Calculated properties

HSE06-D3(BJ)//r²SCAN+rVV10 predicts that the reaction LaCp3 → La(C5H5)2* + C5H5* (LaCp3 = tris(cyclopentadienyl)lanthanum) on a-HfO<sub>2</sub> with a surface OH coverage of 6.7 per nm² (1.19 nm² supercell) (remark: not checked against measurements; one patch of a glass that a learned potential made) has a reaction energy from the separated reactants to the adsorbed products, with the surface annealed of -1.75 eV.